DFT results

- a-SiO2 slab with 4.1 surface OH per nm², reaction O-H* + HfCpCl3 → O-HfCl3* + CpH (HfCpCl3 = trichloro(cyclopentadienyl)hafnium) at a full inhibitor layer of (dimethylamino)trimethylsilane (bound by SiMe3(NMe2) + H* → SiC3H9* + C2H7N; 2.8 per nm²), supercell area of 1.45 nm²: optB88-vdW//r2SCAN+rVV10 (remark: not checked against measurements; one patch of a glass that a learned potential made; the slab has a lower form) ΔE_rxn (separated reactants → adsorbed products) 1.32 eV, ΔE, separated reactants → separated products 0.29 eV